{"compound": "amorphous Si₂N₂O at surface coverages of 1.7 nm⁻² for NH₂, 3.4 nm⁻² for OH and 3.4 nm⁻² for NH", "system": "band of the O-H stretch of OH bonded to Si (one mode per cell), 1.2 nm² per periodic cell", "method": "DFT (PBEsol)", "remark": "not checked against measurements; one small patch, and a learned potential made the glass", "IR band intensity per simulation cell (electric field along the surface normal) [km/mol]": 4.1}
{"compound": "CH₃CH(CH₃)OH* → CH₃CH(CH₃)O* + H* on Mo(110) precovered with 8.0 Cl/nm²", "system": "slab cell with a surface area of 1.12 nm²", "method": "r2SCAN+rVV10//rev-vdW-DF2", "remark": "the same calculation in rev-vdW-DF2 missed its lab check on clean surfaces' barriers; any barrier to entering the layer is left out", "ETS relative to the gas-phase reactant [eV]": 0.11}
{"compound": "an O vacancy near the interface of amorphous La2O3 on amorphous SiO2", "system": "1.2 Å into the amorphous SiO2 from interface 1, total charge 0, reaction: Si-Si + H2O → Si-OH + H-Si", "method": "RPBE", "remark": "one path at one site in one model; the reactants have a lower arrangement; not checked against measurements", "relative energy of the initial state (zero: separated neutral site and H₂O gas molecule) [eV]": 0.25}
{"compound": "Ce(CO₃)(H₂O)₇⁺ (aq)", "system": "capped square antiprismatic, doublet, ligand bound by 2 O; ligand, in any protonation state: carbonate", "method": "ωB97M-V/SMD//B3LYP-D4 with no outer waters", "net atomic charge of cerium from intrinsic atomic orbitals [e]": 1.42, "partial charge of the coordinated CO₃ group in the intrinsic atomic orbital basis [e]": -1.45, "mean IAO fragment charge per aquo ligand [e]": 0.15, "highest IAO charge on any H atom [e]": 0.426, "spin population on Ce": 1.01}
{"compound": "tetragonal indium metal", "space_group": "I4/mmm, #139", "system": "body-centred tetragonal structure, in shear on (011) along [11̄1], other stresses relaxed", "method": "r2SCAN meta-GGA", "remark": "in r2SCAN the structure is unstable, or nearly so, even before it's strained", "deformation energy (7.9% strain in shear) [meV per atom]": 1.9, "deformation energy (8.8% strain in shear) [meV per atom]": 2.2, "deformation energy (10.5% strain in shear) [meV per atom]": 2.6}
{"compound": "interstitial O near the interfaces of HfO₂ on an interfacial SiO₂ layer on Si(001)", "system": "1.9 Å into the amorphous HfO2 from interface 2, the first interface of SiO2 with HfO2, bonded to 2 Hf + 1 O at charge 0, bonded to 3 Hf at charge -2, Fermi level at the VBM of Si, against O2 molecules", "method": "r2SCAN meta-GGA", "remark": "one site in one model; not checked against measurements", "defect formation energy in charge state 0 [eV]": 0.34, "defect formation energy in charge state -2 [eV]": -3.16}
{"compound": "α-cristobalite SiO₂(101) slab with single (Q3) silanols at a coverage of 4.9 nm⁻²", "system": "C atom (in C8H19HfN2O2; bonded to 3 H and C; C-C 1.49 Å) of the adsorbed product of the step O-Hf(NEtMe)3* + AcOH → O-Hf(NEtMe)2(OAc)* + HNEtMe (earlier: Hf(NEtMe)4 binds at O-H and loses NEtMe as HNEtMe), surface concentration Γ = 0.61 nm⁻²", "method": "r2SCAN ΔSCF on r2SCAN+rVV10 geometries", "remark": "its lab check passed, but had no case like this; the product may have lower forms", "C 1s binding energy (referenced to the vacuum level of the adsorbate-free surface, calibrated to one measured line) [eV]": 291.10}
{"compound": "pristine Rh(111)", "system": "surface Rh atom (bonded to 9 Rh, and to Cl and W of the adsorbate; 0.2 Å above the adsorbate-free surface's top heavy atom; one of 2 alike) beside intact adsorbed WCl5, surface concentration Γ = 1.01 nm⁻²", "method": "r2SCAN+rVV10", "remark": "includes a rearrangement of the slab; may be in another magnetic state; at best metastable, as a reacted form is lower", "min. Rh-Rh bond distance [Å]": 2.67, "largest bond length d(Rh–Rh) [Å]": 2.80, "surface–adsorbate Rh–Cl bond length [Å]": 2.37, "surface–adsorbate Rh–W bond length [Å]": 2.78}
{"compound": "cubic iridium", "space_group": "Fm3̄m, #225", "system": "(111) cleavage with In replacing Ir atoms at the fracture plane, 3.91 In atoms/nm² (1 per 4 primitive surface cells), charge-neutral supercell, cleaved between atomic layers 2.22 Å apart", "method": "PBEsol on rescaled r2SCAN geometries", "remark": "the same calculation in r2SCAN missed its lab check", "change in relaxed ideal work of fracture per In atom (energy at the new surface minus that in the bulk, negative if embrittling) [eV]": -1.63, "relative change in relaxed cleavage energy compared with the pristine crystal [%]": -19.3}
{"compound": "amorphous HfO₂ slab bearing 6.7 OH per square nanometer of surface", "system": "band of the O-H stretch of hydrogen-bonded OH bonded to two Hf (one mode per cell) at the reacting site before the step O-H* + O-HfCl3* → (O)2HfCl2* + HCl (earlier: HfCl4 binds at O-H and loses Cl as HCl), 1.2 nm² per periodic cell", "method": "DFT (PBEsol)", "remark": "such values missed their lab check in r2SCAN+rVV10; one small patch, and a learned potential made the glass", "harmonic frequency [1/cm]": 2242}
{"compound": "rutile germanium(IV) oxide", "system": "Au_Ge defect, charge -1, spin 1, about D2h symmetry, nucleus: Ge with 6 O at 1.81 to 1.92 Å, 3.47 Å from the atom with the most spin, mean of 4 alike", "method": "HSE06 hybrid DFT", "remark": "the isotropic part lacks core polarization", "isotropic ⁷³Ge hyperfine constant [MHz]": -3.22, "anisotropic ⁷³Ge hyperfine coupling constant b (A∥ = a + 2b) [MHz]": -0.20}
{"compound": "elemental silicon", "system": "(Oᵢ + Pt_Si) complex, net spin moment: 1 μB for charge +1, 0 μB for charge 0", "method": "HSE06 + one-dimensional multiphonon theory", "remark": "such values missed their lab check badly, and real capture can be far faster", "direct NMP hole capture cross section, 300 K, charge state 0 [cm²]": 3.4e-14, "direct NMP hole capture cross section, 150 K, charge state 0 [cm²]": 6.1e-14, "direct NMP hole capture cross section, 450 K, charge state 0 [cm²]": 2.3e-14, "hole capture coefficient Cp at 300 K by direct multiphonon capture, initial charge state 0 [cm³/s]": 5.2e-07, "Ea(σp) near 300 K, q = 0 before capture [eV]": -0.02}
{"compound": "polar o-phase (Pca21) Hf₀.₅Zr₀.₅O₂ containing uncompensated O vacancies at a site concentration of 1.56%", "system": "(111) epitaxial film, biaxial strain of +2%, alloy modelled by one Hf₁₆Zr₁₆O₆₃ SQS, spatially uniform switching by oxygen transit through the metal planes, via Pbcm", "method": "HSE06 on r2SCAN+rVV10 geometries", "remark": "not checked against measurements", "ΔEsw (switching barrier) [meV per formula unit]": 189.6}
{"compound": "trigonal Ni₂Al₃", "space_group": "P3̄m1, #164", "system": "vacancy-assisted La migration, substitutional on the Ni site, paired with a Ni vacancy, chemical potentials limited by the elemental phases or spontaneous vacancy formation, competing compounds neglected", "method": "optB86b-vdW on r2SCAN geometries", "remark": "the same calculation in r2SCAN missed its lab check; an upper bound; diffusion in real samples may be far faster", "activation energy for diffusion including vacancy formation in the nickel-rich limit [eV]": 3.83, "activation energy for diffusion including vacancy formation in the aluminum-rich limit [eV]": 2.29}
{"compound": "Si-terminated tetragonal WSi₂(112) with 9.6 F per nm² preadsorbed plus a further adsorbed F atom", "system": "slab cell with a surface area of 1.24 nm²", "method": "optB88-vdW//rev-vdW-DF2", "remark": "the same calculation in rev-vdW-DF2 missed its lab check on clean surfaces; the surface itself rearranges; may include a further rebuilding of the surface", "binding energy to the surface (negative if bound) [eV]": -4.91, "weakening of adsorption relative to the clean surface (positive if weaker) [eV]": 0.73}
{"compound": "product complex of the gas-phase protolysis Co(EtCp)2 + CH3OH → Co(CH3O)(EtCp) + EtCpH", "system": "doublet; EtCpH: 1-ethylcyclopentadiene", "method": "ωB97X-D3(BJ)", "entropy minus the summed entropies of the isolated reactants, all at 1 bar and 298 K [J/(mol K)]": -163.8, "net Hirshfeld charge on the first reactant moiety [e]": 0.22, "α minus β electron population on the first reactant's atoms": 0.92}
{"compound": "(0001) face of beta-Si₃N₄ carrying 6.0 NH₂ sites and 6.0 NH sites per nm²", "system": "band of the symmetric stretch of H bonded to two B (one mode per cell) at the reacting site after the step N-H* + B2H6 → N-B2H5* + H2, 1.5 nm² per periodic cell", "method": "DFT (PBEsol)", "remark": "such values missed their lab check in r2SCAN+rVV10; the product may have lower forms", "harmonic frequency [1/cm]": 1997}
{"compound": "alpha-Al2O3", "space_group": "R-3c", "system": "C on O's site next to C on O's site, charge -1, spin 1/2, about C1 symmetry, nucleus: C with 1 C at 1.59 Å and 4 Al at 1.92 to 2.13 Å, part of the defect, 1.59 Å from the atom with the most spin", "method": "DD-PBE0 on HSE06 geometries", "¹³C Fermi contact term a [MHz]": 3.43, "b(¹³C) (where A∥ = a + 2b) [MHz]": 18.8, "net unpaired spin inside the atomic Voronoi polyhedron [electrons]": 0.171}
{"compound": "cubic gold dialuminide", "space_group": "Fm3̄m, #225", "system": "vacancy-assisted Y migration, substitutional on the Al site, paired with an Al vacancy, chemical potentials limited by the elemental phases or spontaneous vacancy formation, competing compounds neglected", "method": "r2SCAN meta-GGA", "remark": "this method missed its lab check; may not be converged with the cell's size; diffusion in real samples may be far faster", "activation energy for diffusion including vacancy formation in the gold-rich limit [eV]": 1.68, "activation energy for diffusion including vacancy formation in the aluminum-rich limit [eV]": 2.41}
{"compound": "chlorine transfer to the surface (Si₂Cl₆* → SiCl₂SiCl₃* + Cl*) on Si-terminated C54-TiSi₂(111) with an initial I adatom density of 5.1 nm⁻²", "system": "slab cell with a surface area of 1.36 nm²", "method": "harmonic transition-state theory on RPBE//rev-vdW-DF2", "remark": "the layer rearranges into a higher form than its reference, and a lower one may exist; only an estimate, as no saddle converged; may be too fast, as any rise to the separated fragments isn't counted", "log₁₀ of the reaction probability per gas-surface collision at 300 °C, without blocking by the layer": -40.5}
{"compound": "Ti(N(CH3)2)Cl adsorbed on Si/Ti-terminated Ti5Si3(0001)", "method": "rev-vdW-DF2", "remark": "the program warned about an electronic state", "minimum Ti-Ti bond length between adsorbate and surface [Å]": 2.60, "shortest Ti-Si distance (adsorbate Ti, surface Si) [Å]": 2.61, "shortest N-Ti distance (adsorbate N, surface Ti) [Å]": 2.13, "shortest Cl-Ti distance (adsorbate Cl, surface Ti) [Å]": 2.50, "r(Ti–N) within the adsorbate [Å]": 2.11, "longest C-N bond length in the adsorbate [Å]": 1.48}
{"compound": "ScF₃(100) (5-fold-coordinated site)", "system": "reaction Sc(NMe2)2* + F* + HNMe2(g) → Sc(NMe2)3* + HF(g) at a top Sc atom (originally bonded to 5 F), 1.62 nm² slab cell", "method": "HSE06-D3(BJ)//r2SCAN+rVV10", "remark": "not checked against measurements; a state may be metastable; includes a rearrangement of the surface", "reaction energy of the ligand's uptake [eV]": 1.68}
{"compound": "cubic iron monoaluminide", "space_group": "Pm3̄m, #221", "system": "shear plane (110), shear direction [001], remaining stresses zero", "method": "r2SCAN meta-GGA", "remark": "a lower, probably false magnetic state was set aside; run without spin, though a magnetic state lies lower at the highest stress; past the first instability in r2SCAN", "deformation energy (17.5% strain in shear) [meV per atom]": 157.3, "deformation energy (21% strain in shear) [meV per atom]": 214.3, "deformation energy (24.5% strain in shear) [meV per atom]": 273.5, "deformation energy (28% strain in shear) [meV per atom]": 333.0, "deformation energy (31.5% strain in shear) [meV per atom]": 392.0, "deformation energy (35% strain in shear) [meV per atom]": 449.5}
{"compound": "aluminium antimonide", "system": "Nb_Al defect, Δμi = 0 for all elements, relative to the elemental phases", "method": "HSE06 hybrid DFT", "remark": "a hybrid suits this metal reservoir poorly; not checked against measurements", "E_form (EF at midgap) [eV]": 2.20, "favored charge state for the Fermi level at the gap center [e]": 0.00, "formation energy at the VBM for charge state +1 [eV]": 2.13, "formation energy at the VBM for charge state 0 [eV]": 2.20, "formation energy at the VBM for charge state -1 [eV]": 3.61, "formation energy at the VBM for charge state -2 [eV]": 5.28}